ScSe2, Ti substituting for Sc in a sheet, 1 in 12 by r2SCAN => ionization energy 5.74 eV
Sr2Ba3CdPb2Te8 in C2/m, #12 by HSE06 (remark: doubtful: it includes the strain energy of another functional's geometry) => energy of mixing from SrBa2PbTe4 and SrCd2PbTe4 in the P2/m structure 38.24 meV/atom